Computed values

HSE06 on r2SCAN geometries gives an O atom (bonded to 3 In and 1 Zn; 3.79 Å from the defect) at interstitial H (charge -1; as H on metal; nearest metals Ga at 1.6 Å, Zn at 1.8 Å, Ga at 2.9 Å, In at 3.0 Å and Ga at 3.2 Å) in amorphous InGaZnO4 (remark: such values missed their lab check; a learned potential made the glass; usually not the lowest form at this charge) a ¹⁷O quadrupolar coupling constant C_Q of -3.56 MHz.